First-principles data

the arsenopyrite-type FeAsTe (100) surface (11.2 Å film) was studied in HSE06, where its calculated electronic band gap equals 1.47 eV.

the CuAsO<sub>4</sub> (110) surface [No. 109] (6.7 Å film) was studied in PBEsol, where its ionization energy equals 7.64 eV.

Fe<sub>3</sub>GaAl<sub>2</sub> [No. 123] was studied in PBEsol, where its net magnetization equals 0.33 Bohr magnetons per atom.

Within HSE06, the (010) surface of LaCrSe3 [Pnma] (5.9 Å film) is found to have a maximum local spin moment of 3.153 μ_B.